First-principles data

At the DFT-PBE level, B2 LuIr in Pm-3m shows a cohesive energy of the solid of 6.64 eV/atom.
At the DFT-r2SCAN level, IrMn in No. 221 shows a cohesive energy of the solid of 5.56 eV/atom.
At the DFT-r2SCAN level, rhombohedral perovskite lanthanum cobalt oxide shows a cohesive energy of the solid of 5.96 eV/atom.